DFT results

compound, system, functional, remark, effective electron–electron correlation energy U (charge state +1) [eV], effective electron–electron correlation energy U (charge state 0) [eV], effective electron–electron correlation energy U (charge state -1) [eV], effective electron–electron correlation energy U (charge state -2) [eV]
amorphous InGaZnO4, "interstitial C, mean over sites", HSE, this method failed its lab check; a learned potential made the glass; only 1 of 6 sites gave a value, -0.92, 1.20, -0.33, 1.07